Crystal, Case, Theory, Remark, "ΔEa,app (covered − clean), with gas-phase reference states [eV]"
CH3CH(CH3)OH* dissociating to CH3CH(CH3)O* + H* on Ru(0001) at 1.9 chd/nm², "1.59 nm² cell, chd: 1,3-cyclohexadiene", RPBE//rev-vdW-DF2, the clean surface's cell may differ in width, 0.13
dissociation of adsorbed CH3OH into adsorbed CH2OH and H on F-precovered Rh(111) (11.9 F atoms per nm²), slab cell with a surface area of 1.01 nm², RPBE//rev-vdW-DF2, "the barrier may be too high, as the path starts above the reactants' lowest state; only an estimate, as no saddle converged; it binds differently on the clean surface", 0.61